Calculated properties

formula  space group  system  lab value  functional  remark  result
TaAl  Cmmm  -  TaAl (phase not stated): formation enthalpy = -19.2 kcal/mol (298 K)  GGA-PBEsol  -  formation energy -0.23 eV/atom
SrLaZnNbO6  No. 1  on the lattice of BaLaZnNbO6  -  HSE  -  calculated band gap 5.04 eV
YTa2Si2C  No. 123  -  -  GGA-PBEsol  -  formation energy -0.60 eV/atom
Sr3Ti2SnO9  No. 164  -  -  GGA-PBEsol  doubtful  hole mass (harmonic mean over directions) 1.089 m_e
YSc2Ni3  P4/mmm  -  -  PET-OMat-S (machine-learned potential)  -  volume 16.9 Å³/atom
Cd5SSe3Te  No. 160  -1.2% uniaxial strain along [11-20]  -  AM05  -  calculated band gap 0.00 eV
BaAg2P2  No. 139  -  -  MS1  -  density of states within about 0.2 eV of the Fermi level 0.218 states/eV per atom
HfS3  P21/m  -1.5% uniaxial strain along [010]  -  PBEsol on HSE06 bands+SOC  -  electron mobility at 300 K (mean over directions) 72.71 cm²/(V s); electron mobility at 300 K (along the stress) 133.3 cm²/(V s); electron mobility at 300 K (across the stress, on average) 42.40 cm²/(V s); hole mobility at 300 K (mean over directions) 38.12 cm²/(V s); hole mobility at 300 K (along the stress) 81.48 cm²/(V s); hole mobility at 300 K (across the stress, on average) 16.44 cm²/(V s)
Cs2AgTaSe4  No. 70  -1% uniaxial strain along [010]  -  GGA-PBEsol  without LO-TO splitting  highest zone-center phonon 280 cm-1
La2ZnCd3  P-6m2  -  -  HSE  -  bulk modulus 46 GPa
As4S3O  No. 1  -1.5% biaxial strain in the (001) plane  -  PET-OMAD-S+D3(BJ) (machine-learned potential)  -  energy relative to the unstrained cell 2.466 meV/atom; mean in-plane stress, positive in tension -1.417 GPa
BaB2SiS6  No. 1  -  -  GGA-PBEsol  doubtful  hole mass (harmonic mean over directions) 1.784 m_e
α-Ti  P63/mmc  +5.4% shear strain between [0001] and [11-20]  -  MEAM (force field)  -  energy relative to the unstrained cell 6.962 meV/atom; shear stress 2.495 GPa
CoPt3  No. 221  +3.6% shear strain between [110] and [001]  -  r²SCAN  -  lowest optical phonon at the zone centre (negative if imaginary) 109.0 cm⁻¹
HgCd3STe3  No. 38  -  -  r²SCAN  -  density 6.035 g/cm³; mean distance to the nearest neighbour 2.697 Å; lattice constant a 4.536 Å; lattice constant b 9.073 Å; lattice constant c 12.74 Å; mean distance from the Cd site to its 4 nearest neighbours 2.775 Å
GaAl3BAs5  No. 160  -1.5% biaxial strain in the (0001) plane  -  PET-MAD-S 1.6 (machine-learned potential)  -  lowest optical phonon at the zone centre (negative if imaginary) 51.86 cm⁻¹
SrPdSb  No. 187  -  -  r²SCAN-L  -  volume 27.2 Å³/atom
Cs2NaInBr4  No. 10  -  -  AM05  -  volume 39.9 Å³/atom
Tl2NaInF6  No. 87  -  -  r²SCAN  -  formation energy -2.55 eV/atom
MoN2  No. 187  at 5 GPa  -  HSE  -  calculated smallest direct gap 1.821 eV
CsAgHfF6  No. 149  +6.75% shear strain between [1-100] and [11-20]  -  HSE  -  mean distance to the nearest neighbour 2.173 Å; shortest distance from Ag to its first shell of neighbours 2.484 Å; longest distance from Ag to its first shell of neighbours 2.540 Å
InGa2AlP4  No. 115  +1% biaxial strain in the (001) plane  -  TM  -  calculated smallest direct gap 1.387 eV
CaPd2Sn  No. 123  -  -  PET-OMat-S (machine-learned potential)  -  formation energy -0.66 eV/atom
ScAlNAs  R3m  -  -  BEEF-vdW  -  volume 18.4 Å³/atom